Computed values

TiCuAu (Imm2) by r²SCAN => volumetric mass density 11.33 g/cm^3, E_compound − E_competing phases -5 meV/atom, cohesive energy Ec 4.32 eV/atom, density of states at the Fermi energy 0.34 per eV per atom
NaSr2OsTc2O9 (C2/m) by r²SCAN => largest site-resolved magnetic moment 1.40 μB, Js 0.00 T
LiLa2RuO6 (R-3) by r²SCAN => magnetic moment 0.0 μB per atom
La2Co2O5 (I-42m) by r²SCAN => calculated energy band gap 1.0 eV
La2CdPtO6 (P21/c) by r2SCAN+rVV10 => magnetic moment 0.0 μB per atom
Pb4O(PO4)2 (C2) by GGA-PBE => volumetric mass density 6.50 g/cm^3, E_compound − E_competing phases 27 meV/atom, cohesive energy Ec 4.88 eV/atom
LiLaAl3 (I-4m2) by GGA-PBE => volumetric mass density 3.50 g/cm^3, E_compound − E_competing phases 29 meV/atom, cohesive energy Ec 3.58 eV/atom, density of states at the Fermi energy 0.36 per eV per atom
GdAuS2 (C2/m) by r²SCAN => mean atomic volume 27 Å3/atom